Compound; Space group; Case; Theory; Work function [eV]
(10-11) Pd6Ga8Al surface; R-3; 11.7 Å film; PBEsol; 4.45
(010) MnFe3Co2 surface; Cmmm; 17.9 Å film; r2SCAN; 4.76